Simulation summary

HSE06 predicts that Ag$_2$SrSnS$_4$ in I222, orthorhombic has an E$_f$ of -0.83 eV atom⁻¹. Measurements on Mg2Pb (Fm-3m) find a formation enthalpy of -52.72 kJ/mol (antifluorite, 300 K). r2SCAN+rVV10 gives Mg$_2$Pb in Fm$\bar{3}$m, cubic an E$_f$ of -0.16 eV atom⁻¹. r2SCAN+rVV10 predicts that LiAg$_2$SbS$_3$ in Cc, monoclinic has an E$_f$ of -0.49 eV atom⁻¹. HSE06 gives Na2ThF6 in P321 an E$_f$ of -3.70 eV atom⁻¹. r2SCAN+rVV10 gives ordered Cs$_{0.5}$Rb$_{1.5}$Br$_3$ in I4mm, tetragonal an E$_f$ of -1.59 eV atom⁻¹. r2SCAN+rVV10 gives GdCu$_2$I$_5$ in C2/c, monoclinic an E$_f$ of -0.87 eV atom⁻¹. Measurements on Li2Se (Fm-3m) find a formation enthalpy of -420.1 kJ/mol (298 K). r2SCAN+rVV10 gives antifluorite Li$_2$Se an E$_f$ of -1.42 eV atom⁻¹. PBE predicts that CsScBr$_4$ in I4$_1$/a, tetragonal has an E$_f$ of -1.76 eV atom⁻¹. r2SCAN+rVV10 predicts that TlBiP$_2$S$_6$ in P2$_1$, monoclinic has an E$_f$ of -0.44 eV atom⁻¹. HSEsol predicts that PdTeCl in Pmmn, orthorhombic has an E$_f$ of -0.56 eV atom⁻¹. r2SCANh predicts that NbNSe in P213 has an E$_f$ of -0.90 eV atom⁻¹. r2SCAN gives Ni$_2$RhPtZn$_4$ in I4/mmm, tetragonal an E$_f$ of -0.41 eV atom⁻¹. r2SCAN predicts that CuMn$_2$O$_4$ in C2/m, monoclinic has an E$_f$ of -1.71 eV atom⁻¹. r2SCAN+rVV10 gives PNH$_3$Cl$_3$ in Pmn2$_1$, orthorhombic an E$_f$ of -0.65 eV atom⁻¹. r2SCAN+rVV10 predicts that TiAsS in Immm, orthorhombic has an E$_f$ of -1.13 eV atom⁻¹. r2SCAN gives LiZnGe in P$\bar{6}$m2, hexagonal an E$_f$ of -0.28 eV atom⁻¹. r2SCAN+U predicts that Sr$_2$CoO$_2$(BO$_3$) in P1, triclinic has an E$_f$ of -2.58 eV atom⁻¹. PBE gives SrCuSb$_2$ in P4/nmm, tetragonal an E$_f$ of -0.51 eV atom⁻¹. r2SCAN gives Sc$_2$Pt$_3$Si$_2$ in Pbam, orthorhombic an E$_f$ of -1.27 eV atom⁻¹. r2SCAN+rVV10 gives Bi$_3$SbI$_4$ in Cm, monoclinic an E$_f$ of -0.32 eV atom⁻¹. r2SCAN+rVV10 predicts that Lu2CSe in R-3m has an E$_f$ of -1.44 eV atom⁻¹. r2SCAN predicts that Ca$_8$Ni in P$\bar{6}$m2, hexagonal has an E$_f$ of 0.00 eV atom⁻¹. r2SCAN gives Ni$_6$Be$_3$Si$_2$ in R$\bar{3}$m, rhombohedral an E$_f$ of -0.47 eV atom⁻¹. r2SCAN+rVV10 predicts that Li10Tl2S7 in P3m1 has an E$_f$ of -1.23 eV atom⁻¹.